Computed values

compound; symmetry; system; method; remark; result
tetragonal SrC2; I4/mmm; uniaxial strain ε = +2% along [110]; GGA-PBEsol; -; "energy relative to the unstrained cell 1.868 meV/atom; uniaxial stress, positive in tension 1.735 GPa"
Os; P63/mmc; under biaxial strain of +0.8% in the (0001) plane; SevenNet-0 (machine-learned potential); -; "energy relative to the unstrained cell 2.185 meV/atom; mean in-plane stress, positive in tension 3.198 GPa"
body-centered cubic Mo; -; under +3% shear between [001] and [110]; spline MEAM (force field); -; "energy relative to the unstrained cell 4.315 meV/atom; shear stress 2.922 GPa"
ordered Ge0.25Si0.75; P-4m2; under biaxial strain of +1.2% in the (110) plane; GFN1-xTB (tight binding); -; "energy relative to the unstrained cell 2.484 meV/atom; mean in-plane stress, positive in tension 1.444 GPa"
rocksalt TiN; -; under biaxial strain of +1% in the (110) plane; GFN1-xTB (tight binding); -; "energy relative to the unstrained cell 2.589 meV/atom; mean in-plane stress, positive in tension 3.814 GPa"
cubic GaP; -; +1.6% biaxial strain in (001), no Poisson relaxation; PET-OMAD-S (machine-learned potential); -; "energy relative to the unstrained cell 5.456 meV/atom; mean in-plane stress, positive in tension 2.638 GPa"
Au1 Ge1 La1; P63mc; under biaxial strain of +1.5% in the (0001) plane; PET-MAD-S 1.6 (machine-learned potential); doubtful; "energy relative to the unstrained cell 4.924 meV/atom; mean in-plane stress, positive in tension 2.126 GPa"
zinc-blende CdTe; F-43m; +1.5% biaxial strain in the (001) plane, other dimensions held; PET-OMat-S (machine-learned potential); -; "energy relative to the unstrained cell 3.650 meV/atom; mean in-plane stress, positive in tension 1.039 GPa"
InAlN2; P3m1; -3.6% biaxial strain in the (10-10) plane; GGA-PBE; -; "energy relative to the unstrained cell 33.59 meV/atom; mean in-plane stress, positive in tension -11.45 GPa"
LiAlSi; F-43m; -2% biaxial strain in the (110) plane; GGA-PBEsol; -; "energy relative to the unstrained cell 7.000 meV/atom; mean in-plane stress, positive in tension -3.408 GPa"
AlB2N2P; I-4m2; -3.6% uniaxial strain along [100], other dimensions held; PET-MAD-S 1.6 (machine-learned potential); -; "energy relative to the unstrained cell 16.87 meV/atom; uniaxial stress, positive in tension -16.20 GPa"
β-Li3N; -; uniaxial strain ε = +1.5% along [1-100]; PBE+D4; -; "energy relative to the unstrained cell 0.548 meV/atom; uniaxial stress, positive in tension 1.413 GPa"
zincblende CdSe; F-43m; under biaxial strain of +2.4% in the (001) plane; Stillinger-Weber (force field); -; "energy relative to the unstrained cell 8.873 meV/atom; mean in-plane stress, positive in tension 2.079 GPa"
NaCl-type YS; -; under biaxial strain of -1.6% in the (001) plane; PET-OMAD-S (machine-learned potential); -; "energy relative to the unstrained cell 9.079 meV/atom; mean in-plane stress, positive in tension -4.677 GPa"
zincblende BeS; F-43m; uniaxial strain ∥ [110]: +1%, transverse dimensions constant; DFT-LDA; -; "energy relative to the unstrained cell 0.871 meV/atom; uniaxial stress, positive in tension 2.003 GPa"
Sn2GeSi; P-4m2; +1% uniaxial strain along [001]; GFN1-xTB (tight binding); -; "energy relative to the unstrained cell 0.373 meV/atom; uniaxial stress, positive in tension 0.406 GPa"